Computed values

[r2SCAN on r2SCAN+rVV10 geometries] low-density amorphous SiO2 network, one HCl molecule, at one cell's bottleneck, in a ring of 9 Si and 9 O atoms, centred 2.72 Å from the nearest atom of the undisturbed glass, closest contact H to O 2.71 Å (remark: not checked against measurements; the glass is a bond-switching model; the top is approximate, as no saddle converged): activation energy for permeation, from the gas phase to the top of the easiest path through the glass = 0.09 eV, diffusion barrier (highest point on the lowest-barrier path through the glass, relative to the lowest-energy site) = 0.27 eV
[PBE0-D3(BJ) on r2SCAN+rVV10 geometries] amorphous organosilicate dielectric (SiCOH) averaging 0.67 methyl groups per silicon atom (simulated as Si27C18O45H54), one CO molecule, at one cell's bottleneck, centred 1.91 Å from the nearest atom of the undisturbed glass, closest contact C to H 2.48 Å (remark: not checked against measurements; the glass is a bond-switching model; the top is approximate, as no saddle converged): activation energy for permeation, from the gas phase to the top of the easiest path through the glass = -0.09 eV, diffusion barrier (highest point on the lowest-barrier path through the glass, relative to the lowest-energy site) = 0.15 eV